Computed values

compound & space group & case & method & remark & result \\
\hline
In$_{2}$AlP$_{3}$ & P3m1 & - & GFN1-xTB (tight binding) & without LO-TO splitting & top optical phonon 368 cm-1 \\
AgAuO & Cmme & - & GGA-PBEsol & doubtful & energy of formation -0.03 eV/atom \\
Na$_{2}$H$_{3}$CO$_{4}$F & P2$_{1}$/m & (010) biaxial strain, ε$_{∥}$ = +2%, ε$_{⊥}$ = 0 & vdW-DF-cx & - & mean electron mass 0.60 m_e \\
monoclinic InNbO$_{4}$ & - & shear strain of +5.4% between the [001] and [010] directions & GGA-PBE & - & energy relative to the unstrained cell 7.374 meV/atom; shear stress 3.455 GPa \\